First-principles data

Q: What does rev-vdW-DF2//r2SCAN+rVV10 give for the removal of one surface atom as RuI3(g) on initially bare Ru(10-10), after adsorbing 4.4 I per nm² (0.92 nm² cell) (remark: not checked against measurements; an upper bound; r2SCAN+rVV10's magnetism here may be an artefact)?
A: The minimum removal energy over the sites sampled, any ligands coming from the surface is 10.59 eV.

Task: estimate the rev-vdW-DF2 result for the reaction Mo(N(CH3)2)4* → Mo(CH3NCH2)(N(CH3)2)3* + H* on Mo(321) precovered with 6.6 CO per nm² (1.67 nm² cell).
Answer: C-H bond length in the transition state (breaking bond) 1.57 angstrom, imaginary frequency of the transition state (magnitude, rigid slab) 917 cm⁻¹, net Bader charge of the adsorbate at the transition state -0.22 e and ZPE(TS) − ZPE(reactant state) -0.16 eV

Task: estimate the r2SCAN+rVV10 result for the reaction I(g) → I(surface) on rearranged bare C54-TiSi2(001) carrying 7.7 adsorbed I per nm² (1.57 nm² slab cell) (remark: not checked against measurements; a rebuilt layer, which a real surface needn't reach).
Answer: coverage-averaged reaction energy, 0 → this coverage -2.66 eV

Q: What does HSE06 + a hydrogenic model with r2SCAN's band mass give for a Mg interstitial in ordered Ga0.875Al0.125As in No. 216 (alloy with ordered site occupancies) (remark: a lower state may be missing; spin-orbit coupling matters here, and is left out; this method missed its lab check)?
A: The transition level ε(2+/+) measured from the VBM is 1.46 eV, the transition level ε(2+/+) measured down from the CBM is 0.03 eV, the transition level ε(+/0) measured from the VBM is 1.48 eV and the transition level ε(+/0) measured down from the CBM is 0.00 eV.

Q: What does RPBE ΔSCF on r2SCAN+rVV10 geometries give for an N atom (bonded to O, and to 4 Cu of the surface) of intact adsorbed NO on pristine copper (100) substrate (coverage = 0.99/nm2) (remark: not checked against measurements)?
A: The N 1s BE shift from N with 3 bonded H neighbors in NH3 vapor (WF of the adsorbate-free surface added) is -1.93 eV.

Q: What does r2SCAN on rescaled PBEsol geometries give for a free-standing 1.19 nm thick (0001) film of Co in P63/mmc (6 atomic layers, with 9.6 F atoms/nm² adsorbed in an ordered layer on the top face, 300 K, current along [11-20]) (remark: not checked against measurements; for the clean film: a lower magnetic state may have been missed)?
A: The ballistic conductance normalised by that of the bare film for the same transport direction is 0.809.

Q: What does ωB97M-V//ωB97X-D3(BJ) give for the gas-phase dissociation CoCp(C4H6)⁺ → CoCp + 1,3-C4H6⁺ (ligand: butadiene) (remark: not checked against measurements; the double hybrid and the other functionals disagree)?
A: The energy of dissociation at 0 K is 4.50 eV.

Q: What does r2SCAN ΔSCF give for an O atom (neighbours Zn at 1.94 Å (which has 4 O), Ga at 2.01 Å (5 O), Zn at 2.12 Å (4 O), In at 2.33 Å (6 O); 3.14 Å from the defect) at an O vacancy (charge +2; the missing O was bonded to 2 Ga and 2 Zn; nearest metals Ga at 1.9 Å, Zn at 2.4 Å, Ga at 2.4 Å, Zn at 2.5 Å and Zn at 3.6 Å) in amorphous In-Ga-Zn oxide (In:Ga:Zn = 2:1:3) (remark: not checked against measurements; a learned potential made the glass; includes a lasting rearrangement of the glass; without the cell's charged background, about 0.2 eV higher per unit of positive charge)?
A: The ΔE_B(O 1s) with respect to the pristine-film O average is 0.33 eV.